trigonal Te in P3121, (10-11) surface, 11.6 Å film / PBE / mean distance to the nearest neighbour 2.788 Å / distance between the film's outermost nuclei 12.62 Å / shortest distance between two atoms 2.657 Å
rutile hafnium dioxide, (110) surface plane, 3.5-Å-thick slab / r²SCAN / mean distance to the nearest neighbour 2.043 Å / distance between the film's outermost nuclei 2.552 Å / shortest distance between two atoms 2.031 Å